tetragonal RhNi4 (I4/mmm) / MACE-MPA-0 (machine-learned potential) / shear modulus (Hill average): 100.0 GPa / Young's modulus (Hill average): 260.7 GPa / elastic constant C11: 360.2 GPa / elastic constant C12: 124.0 GPa / elastic constant C13: 179.4 GPa / elastic constant C33: 298.8 GPa
hexagonal HfTiGe (P-62m) / PET-OMat-S (machine-learned potential) / shear modulus (Hill average): 73.19 GPa / Young's modulus (Hill average): 186.1 GPa / elastic constant C11: 225.9 GPa / elastic constant C12: 86.54 GPa / elastic constant C13: 99.51 GPa / elastic constant C33: 199.5 GPa
hexagonal TaSnSe2 (P-6m2) / MACE-MPA-0 (machine-learned potential) / shear modulus (Hill average): 22.11 GPa / Young's modulus (Hill average): 59.01 GPa / elastic constant C11: 116.3 GPa / elastic constant C12: 39.56 GPa / elastic constant C13: 25.39 GPa / elastic constant C33: 122.2 GPa
monoclinic Al4NAsBiSb (Pm) / PET-OMAD-S (machine-learned potential) / shear modulus (Hill average): 24.70 GPa / Young's modulus (Hill average): 64.44 GPa / highest zone-centre vibration of the computed cell: 725.4 cm⁻¹ / Poisson's ratio (Hill average): 0.304 / longitudinal speed of sound in a polycrystal: 4.362 km/s / transverse speed of sound in a polycrystal: 2.313 km/s